According to r²SCAN+rVV10, cubic KTcO3 (No. 221) has a V/N of 11.6 Å³ per atom.